DFT results

Compound & Symmetry & Theory & Result \\
\hline
BeRb2GeCl6 & No. 160 & r2SCAN+rVV10 & Bader volume averaged over Rb sites 30.3 Å3; Bader volume averaged over Be sites 2.1 Å3; Bader volume averaged over Ge sites 17.9 Å3; Bader volume averaged over Cl sites 33.9 Å3 \\
Sn2Pd3Na & No. 183 & r²SCAN & Bader volume averaged over Na sites 10.0 Å3; Bader volume averaged over Pd sites 22.2 Å3; Bader volume averaged over Sn sites 22.9 Å3 \\
Pt4HfMg3 & No. 51 & r²SCAN & Bader volume averaged over Mg sites 5.2 Å3; Bader volume averaged over Hf sites 12.5 Å3; Bader volume averaged over Pt sites 25.4 Å3 \\
Pd6TiLa & No. 123 & r²SCAN & Bader volume averaged over La sites 17.9 Å3; Bader volume averaged over Ti sites 9.8 Å3; Bader volume averaged over Pd sites 17.5 Å3 \\
In4CoSc5 & No. 123 & r²SCAN & Bader volume averaged over Sc sites 13.1 Å3; Bader volume averaged over Co sites 22.6 Å3; Bader volume averaged over In sites 30.6 Å3 \\
InMgBa & No. 44 & r²SCAN & Bader volume averaged over Ba sites 32.0 Å3; Bader volume averaged over Mg sites 17.9 Å3; Bader volume averaged over In sites 51.5 Å3 \\
AlW2V6 & No. 12 & r²SCAN & Bader volume averaged over V sites 12.0 Å3; Bader volume averaged over W sites 21.5 Å3; Bader volume averaged over Al sites 11.7 Å3 \\
Rb3ScSi2O7 & P63/mmc & r²SCAN & Bader volume averaged over Rb sites 23.7 Å3; Bader volume averaged over Sc sites 8.6 Å3; Bader volume averaged over Si sites 2.8 Å3; Bader volume averaged over O sites 15.5 Å3 \\